Computed values

Within PBEsol, Co2PtNi3 (P3m1, no. 156) (under biaxial strain of -1.2% in the (0001) plane) is found to have a lattice constant a of 2.524 Å, a lattice constant c of 12.26 Å, a density of 12.01 g/cm³, a mean distance to the nearest neighbour of 2.454 Å, a shortest distance from Pt to its first shell of neighbours of 2.524 Å and a longest distance from Pt to its first shell of neighbours of 2.646 Å.

ScNbO4 (C2/c, no. 15) was studied in PBEsol, where its formation energy equals -3.15 eV/atom.